1. adsorbate-free Cu(111), surface Cu atom (bonded to 9 Cu, and to Cd of the adsorbate; level with the adsorbate-free surface's top heavy atom; one of 3 alike) beside reacted CdMe2 (split into CH3Cd (on Cu) and CH3 (on Cu)), coverage 1.14 × 10¹⁴ cm⁻²: RPBE ΔSCF on r2SCAN+rVV10 geometries (remark: its lab check passed, but had no case like this; other products may be lower) Cu 2p3/2 core-level binding energy relative to E_F (calibrated against one experimental peak) 932.71 eV, Cu 2p3/2 core-level shift with respect to the substrate line -0.10 eV
2. monoclinic gallia, H–Be defect pair (H_i–Be_Ga), minimum-energy configuration at every charge state: r²SCAN (remark: not checked against measurements) V_rel (q = 0) -6.1 Å^3, formation energy sensitivity to equibiaxial tensile strain in the (001) plane for the defect with charge 0, ∂E_form/∂ε 103 meV/%, formation energy change per unit tensile strain under [100] uniaxial stress, defect charge 0 0 meV/%
3. rocksalt MgO with 1 Li_Mg and 1 F_O per 16 f.u., lowest-energy configuration in the search, zero-stress geometry, symmetry I4mm: GGA-PBEsol (remark: not checked against measurements) lowest zone-center optical phonon frequency of the 32-atom cell without LO-TO splitting 237 cm-1, highest long-wavelength optical phonon frequency (32-atom cell, no longitudinal-transverse splitting) 595 cm-1
4. amorphous In-Zn oxide (In:Zn = 2:1), O atom (bonded to 3 In; 3.34 Å from the defect) at an O vacancy with one H 3.3 Å away (charge -1; as H on metal; the missing O was bonded to 3 In and 1 Zn; the metals nearest to the vacant site are In at 1.8 Å, In at 1.9 Å, In at 2.0 Å, In at 3.4 Å and In at 3.5 Å): r²SCAN (remark: such values missed their lab check; a learned potential made the glass; metals trap two of the electrons, and in HSE06 such forms are almost never as stable as charge +1) ¹⁷O C_Q 3.42 MHz, quadrupolar asymmetry 0.40
5. one Ir adatom on graphene stretched biaxially by 1.5%: transition-state theory on r2SCAN+rVV10 (remark: this method missed its lab check on barriers; only a scale, as the barrier is under 3 kT) hop frequency per pathway in the easiest direction at 25 °C 7.2e+10 s⁻¹, hop frequency per pathway in the easiest direction at 100 °C 1.3e+11 s⁻¹, hop frequency per pathway in the easiest direction at 250 °C 2.4e+11 s⁻¹, hop frequency per pathway in the easiest direction at 400 °C 3.4e+11 s⁻¹
6. SiGe model cluster Si(OH)3-Ge(SiH3)3 at the second transition state of its silicon–germanium bond scission by HF in aqueous medium, 3 further explicit waters, etchant at 1 mol/L, associative path; at this point: Si-Ge breaks: B3LYP-D4/C-PCM Si–Ge distance to the leaving group 2.876 Å, magnitude of the imaginary vibrational frequency 40 cm-1
7. adsorbate-free W(110), O atom (bonded to 2 H, and to W of the surface) of intact adsorbed H2O, coverage 0.88 × 10¹⁴ cm⁻²: r2SCAN ΔSCF on r2SCAN+rVV10 geometries (remark: not checked against measurements) XPS chemical shift of O 1s vs. O bonded to 2 H in H2O(g) (adsorbate-free surface work function added) -1.25 eV, initial-state O 1s binding energy shift (vs. O bound to 2 H in gaseous H2O, work function of the adsorbate-free surface added) 2.67 eV, final-state (FS) term of the O 1s CLS (ref. O bound to 2 H in H2O gas, adsorbate-free surface WF added) -3.92 eV
8. GaAlAs2 (space group P-4m2) in which Be replaces 3.12% of the Al atoms (3.4×10²⁰ cm⁻³), ordered alloy host at its undoped r2SCAN lattice constants, with a periodic neutral impurity array: r²SCAN (remark: the same calculation in HSE06 missed its lab check) change in conductivity effective mass on including SOC (pristine host, rigid-band model, same hole density) 23 %
9. the gas-phase protolysis Co(EtCp)2 + CH3OH → Co(CH3O)(EtCp) + EtCpH, EtCpH: 1-ethylcyclopentadiene: transition-state theory with Eckart tunneling on PW6B95-D3(BJ)//ωB97X-D3(BJ) (remark: the same calculation in ωB97M-V missed its lab check on rates; needs a change of spin, so may be far slower; another path, which needs no crossing of spins, may set the rate) log10 of the second-order rate constant (cm^3 molecule^-1 s^-1) for the S = 3/2 pathway at 100 °C in the infinite-pressure limit -24.8, log10 of the second-order rate constant (cm^3 molecule^-1 s^-1) for the S = 3/2 pathway at 200 °C in the infinite-pressure limit -22.5, log10 of the second-order rate constant (cm^3 molecule^-1 s^-1) for the S = 3/2 pathway at 300 °C in the infinite-pressure limit -21.0, log10 of the second-order rate constant (cm^3 molecule^-1 s^-1) for the S = 3/2 pathway at 400 °C in the infinite-pressure limit -19.9
10. an O vacancy in amorphous In-Si oxide (In:Si = 14:1), mean over 4 sites with 3 In around the O site: HSE (remark: a learned potential made the glass; not checked against measurements) minimum activation energy for a single vacancy jump, charge state +2 0.30 eV
11. baddeleyite (zirconium oxide), H–Al defect pair (H_i–Al_Zr), charge -1, spin 1/2, about C1 symmetry, nucleus: Zr with 7 O at 2.07 to 2.32 Å, 3.32 Å from the atom with the most spin: PBEsol on HSE06 geometries (remark: hardly checked against measurements for such a metal; this charge is never the stable one; much of the isotropic part may be the PAW potential's error; the isotropic part is numerically unsure by about 3 MHz; the orbital term is left out, and may be large; the isotropic part lacks core polarization) ⁹¹Zr isotropic hyperfine coupling constant 12.9 MHz
12. pristine surface of amorphous Al2O3, C atom (in C2H3O2; bonded to 3 H and C) of reacted acetic acid (split into C2H3O2 (on Al) and H (on O)), coverage 0.90 × 10¹⁴ cm⁻²: r2SCAN+rVV10 (remark: one small patch, and a learned potential made the glass; other products may be lower) internuclear distance of the carbon-hydrogen bond 1.09 Å, length of the C–C bond 1.50 Å, height relative to the topmost heavy atom of the surface before adsorption 3.8 Å